First-principles data

We ran r²SCAN on Ru4BeSi3 [I4/mmm, tetragonal] (remark: −2.16 eV and −2.07 eV on other faces) and found that its adsorption energy of CO by r2SCAN is -0.894 eV.

When the (113) face of Ti2GaSi3 [Amm2, orthorhombic] is calculated with r²SCAN, the adsorption energy of CO by r2SCAN is -1.42 eV.

When the (001) face of B11 TiAu [P4/nmm, tetragonal] is calculated with r²SCAN, the adsorption energy of CO by r2SCAN is -0.878 eV.

When the (301) surface of MnPt8 [I4/mmm] is calculated with r²SCAN, the adsorption energy of CO by r2SCAN is -1.86 eV, the adsorption energy of C by r2SCAN is 2.61 eV and the adsorption energy of C less that of CO by r2SCAN is 4.48 eV.

When the (111) face of MnRuBe4 [F-43m, cubic] is calculated with r²SCAN, the adsorption energy of CO by r2SCAN is -2.277 eV.

We ran r²SCAN on the (110) face of Zr2TcAu [Fm-3m, cubic] (slab: large) and found that its adsorption energy of CO by r2SCAN is -2.396 eV.